Simulation summary

Formula  Space group  Method  Remark  net magnetization [μB/atom]
Co4Ga3Ge  Im-3m  r2SCAN  the magnetic order is undecided  0.00
hexagonal ZnNi4Y  P6222  r2SCAN  the magnetic order is undecided  0.04
monoclinic CdBeGe2As4  Pc  r2SCAN  -  0.00
YWN3  Pnma  HSE06  -  0.00
Tl2Cr3O12  P21/c  r2SCAN+U  -  0.00
rhombohedral La2NS  R-3m  r2SCAN  -  0.00
monoclinic In2TlF7  C2/m  r2SCAN+rVV10  -  0.00
hexagonal Sc2Y3Ge3  P63/mcm  revTPSS  -  0.00
orthorhombic Zr3Si2As4  Pmm2  r2SCAN  -  0.00
rhombohedral Al4Cu9Ba  R-3m  r2SCAN  -  0.00
tetragonal TaAlO4  I41md  r2SCAN  -  0.00
CrRh2  P63/mmc  r2SCAN  -  0.00
monoclinic TiMnO4  P21/m  r2SCAN+U  the magnetic order is undecided  0.00
tetragonal CaSr2F6  I4/mmm  r2SCAN  -  0.00
cubic Pd3Bi3O11  Pn-3  r2SCAN  the magnetic order is undecided  0.03
tetragonal ZnCd2MgS4  I-42m  r2SCAN  -  0.00